[DD-PBE0 on HSE06 geometries] zinc-blende GaAs (space group F-43m), Pt on Ga's site, charge +1, spin 1, about Cs symmetry, nucleus: As with 1 Pt at 2.44 Å and 3 Ga at 2.47 to 2.48 Å, 2.44 Å from the atom with the most spin (remark: the ground state is unsure; sensitive to the k-mesh; the isotropic part lacks core polarization): ⁷⁵As isotropic hfcc = 92.8 MHz, axial hyperfine interaction parameter b for ⁷⁵As (where A∥ = a + 2b) = 32.8 MHz